DFT results

AlP (F-43m) with Se on 6.25% of the P sites (1.5×10²¹ cm⁻³), periodic array of neutral dopants, at the undoped r2SCAN lattice, no spin-orbit coupling; LAK on r²SCAN geometries (remark: the same calculation in HSE06 missed its lab check); optical effective mass (undoped host with as many electrons in rigid bands) 0.484 m_e; unscreened plasma energy (undoped host with as many electrons in rigid bands) 2.08 eV
BP (F-43m) with a substitutional carbon concentration of 2.7×10²¹ cm⁻³ (6.25% of the phosphorus sublattice), without spin-orbit coupling, periodic arrangement of neutral dopant atoms, undoped bulk r2SCAN cell dimensions; LAK on r²SCAN geometries (remark: the same calculation in HSE06 missed its lab check); optical effective mass (undoped host with as many holes in rigid bands) 0.449 m_e; unscreened plasma energy (undoped host with as many holes in rigid bands) 2.87 eV
zinc-blende SiC (3C, F-43m) with 3.12% Se substitution on the Si sublattice (1.5×10²¹ dopants/cm³), periodically repeated neutral impurity with -43m point symmetry, at the pure host's r2SCAN lattice constants, SOC not included; LAK on r²SCAN geometries (remark: the same calculation in HSE06 missed its lab check; another form is close in energy, and other methods may prefer it); optical effective mass (undoped host with as many electrons in rigid bands) 0.419 m_e; unscreened plasma energy (undoped host with as many electrons in rigid bands) 3.15 eV
P-4m2 Si3Ge with 1.9×10²⁰ Sb atoms/cm³ occupying 0.521% of the Si positions, ordered alloy host, neutral periodic dopants, site surrounded by 2 Si and 2 Ge, undoped r2SCAN lattice kept, Wyckoff site symmetry mm2, no SOC; LAK on r²SCAN geometries (remark: the same calculation in HSE06 missed its lab check; another form is close in energy, and other methods may prefer it; the sampled k-points may miss some valleys); optical effective mass (undoped host with as many electrons in jellium) 0.444 m_e; unscreened plasma energy (undoped host with as many electrons in jellium) 0.765 eV
SiGe (F-43m) with a substitutional magnesium concentration of 1.5×10²¹ cm⁻³ (6.25% of the silicon sublattice), ordered alloy phase, periodic dopants in the neutral charge state, undoped r2SCAN lattice vectors, spin-orbit effects omitted; r²SCAN (remark: the same calculation in HSE06 missed its lab check); optical effective mass (undoped host with as many holes in rigid bands) 0.390 m_e; unscreened plasma energy (undoped host with as many holes in rigid bands) 3.22 eV
cubic SrTiO3 (Pm-3m) doped with Cl on 2.08% of the O sites (1.0×10²¹ cm⁻³), without spin-orbit coupling, periodic arrangement of neutral dopant atoms, undoped bulk r2SCAN cell dimensions; TASK on r²SCAN geometries (remark: the same calculation in HSE06 missed its lab check; forms that distort the whole host were lower); optical effective mass (undoped host with as many electrons in rigid bands) 0.761 m_e; unscreened plasma energy (undoped host with as many electrons in rigid bands) 1.38 eV